Computed values

methylated a-SiO2 (SiOCH model) with 2.8 Si-CH3 and 1.4 OH per nm², reaction [C4H10O3Si]H* + Ru(EtCp)2 → [C4H10O3Si]Ru(EtCp)* + EtCpH (Ru(EtCp)2 = bis(ethylcyclopentadienyl)ruthenium) at a full inhibitor layer of butyltrihydroxysilane (bound by Si(nBu)(OH)3 → SiC4H11O3* + H*; 2.8 per nm²), less one molecule per cell,, 1.45 nm² surface unit cell, gas-phase pressure of 10 Pa / transition-state theory on optB88-vdW//r²SCAN+rVV10 (remark: not checked against measurements; one patch of a glass that a learned potential made; the separated products may be too high; the slab may have a lower form; with estimated vibrations) / Arrhenius activation energy of desorption of the gaseous product (250 °C): 1.41 eV / log10 of the rate constant of desorption of the gaseous product in s⁻¹ (250 °C): 5.6
amorphous Si3N4 with 4.3 NH2 and 4.3 NH per nm², reaction C6H4N3* + H* → benzotriazole at a full inhibitor layer of benzotriazole (bound by benzotriazole + NH2* → C6H4N3* + NH3; 3.4 per nm²), 1.16 nm² cell / transition-state theory on ωB97M-V//r²SCAN+rVV10 (remark: r2SCAN+rVV10 missed its lab check on layers' densities and losses; its edge-sharing tetrahedra may be unusually reactive; one patch of a glass that a learned potential made; the slab has a lower form) / Arrhenius activation energy of desorption of the gaseous product (250 °C): 0.42 eV / log10 of the rate constant of desorption of the gaseous product in s⁻¹ (250 °C): 12.0